{"compound": "a free-standing (001) film of 6 cation layers cut from monoclinic (P21/c) ZrO2", "system": "2×1 cell, bare, doped with 1 Al for Zr and 1 interstitial H per 54 Å² cell, dopants in the second cation layer", "method": "r2SCAN+rVV10", "remark": "not checked against measurements", "mean effective coordination number of Al": 5.6, "mean bond length of Al [Å]": 1.914, "mean Bader charge of Al [e]": 2.52, "shortest distance from Al to H [Å]": 2.37, "mean change in the bond vectors far from the dopants [Å]": 0.02}